{"compound": "reactant complex of the gas-phase reaction Si(CH3)3(N(CH3)2) + SiF(OH)(OSiH3)2 → Si(CH3)3(OSiF(OSiH3)2) + HN(CH3)2", "system": "singlet; second reactant: a molecular model of a silanol beside a fluoride; surface modeled: silica", "method": "ωB97X-D3(BJ)", "separation of the hydrogen and nitrogen atoms between which the reaction forms a bond [Å]": 1.70, "MBO(H–N) for the bond formed during the reaction": 0.12}